Computed values

- hexagonal ordered Si0.5Ge0.5 in P63mc: DFT (r2SCAN) volume 21.3 A^3/atom
- tetragonal Sr-Au-Al compound SrAu2Al2 in I4/mmm: MACE-MPA-0 (machine-learned potential) heat of formation -0.65 eV per atom
- trigonal AlAsGaSb in P3m1, pressurized to 6 GPa: DFT (r2SCAN) (remark: without LO-TO splitting) highest optical phonon frequency at Γ 364 cm-1
- orthorhombic La-Pt-Cu-Ag compound La4Pt2CuAg5 in Fmm2: DFT (r2SCAN) heat of formation -0.51 eV per atom
- MgIn2SiO6 in R-3: DFT-PBEsol heat of formation -2.15 eV per atom
- monoclinic As3Ge2PZn2 in C2: PBEsol+SOC average electron effective mass 0.03 m_0
- hexagonal zirconium sulfide (Zr2S) in P63/mmc, [0001] axis strained by +1.5%, remaining dimensions unchanged: DFT (r2SCAN) electronic density of states near the Fermi level (within about 0.2 eV) 0.422 states/eV per atom, elastic strain energy 3.833 meV per atom, σ_uniaxial (tensile > 0) 3.852 GPa
- Hf2AlC in R3m: WC (remark: doubtful: it includes the strain energy of another functional's geometry) heat of formation -0.72 eV per atom
- tetragonal N2OZr2 in I4/mmm: r²SCAN0 calculated energy gap 3.77 eV
- double perovskite Ba2LiO6Re: SCAN heat of formation -2.60 eV per atom
- SrAlSi in Cmcm: DFT (r2SCAN) volume 23.2 A^3/atom
- cubic Co-Cu-In compound CoCu4In in F-43m: DFT-PBEsol (remark: not the ground state) total magnetic moment per atom 0.17 μB/atom
- AgTlSSe in I212121: DFT (r2SCAN) volume 27.4 A^3/atom
- orthorhombic calcium tin oxide (CaSnO3) in Imma: DD-RSH-CAM calculated energy gap 5.11 eV; vs measured: CaSnO3 (orthorhombic perovskite, Pnma): band gap = 4.4 eV
- orthorhombic Au-Cu-Sn compound AuCu5Sn2 in Amm2: DFT-PBEsol heat of formation -0.02 eV per atom
- Li2CaMgBr4Cl2 in P1: r²SCAN+D3(BJ) average electron effective mass 0.37 m_0